We ran r2SCAN on a Ga atom (neighbours O at 1.80, 1.89 and 1.99 Å; H at 1.59 Å; nearest metal Zn at 3.20 Å; 1.59 Å from the defect) at an O vacancy holding one H (charge -1; as H on metal; the missing O was bonded to 2 In, 1 Ga and 1 Zn; nearest metals Ga at 1.7 Å, Zn at 2.6 Å, In at 2.6 Å, In at 3.0 Å and Zn at 3.4 Å) in InGaZnO4 (amorphous, low density, 4.75 g/cm³) (remark: such values missed their lab check; a learned potential made the glass; it may ionize in a larger cell; metals trap two of the electrons, and in HSE06 such forms are almost never as stable as charge +1; includes a lasting rearrangement of the glass) and found that its C_Q(⁷¹Ga) is 23.1 MHz and its EFG tensor asymmetry is 0.68.
We ran r2SCAN on a Ga atom (neighbours O at 1.86, 1.86 and 1.87 Å; H at 1.53 Å; nearest metal Zn at 2.88 Å; 1.53 Å from the defect) at interstitial H (charge -1; as H on metal; nearest metals Ga at 1.5 Å, Ga at 2.3 Å, Zn at 2.5 Å, Zn at 3.0 Å and Ga at 3.1 Å) in amorphous multicomponent oxide with In, Ga and Zn cations in a mole ratio of 1:1:4 (remark: such values missed their lab check; a learned potential made the glass; usually not the lowest form at this charge) and found that its C_Q(⁷¹Ga) is -24.1 MHz and its EFG tensor asymmetry is 0.21.